We ran DFT-PBEsol on Al2Ga4InN7 in R3m and found that its volume is 11.7 Å³ per atom.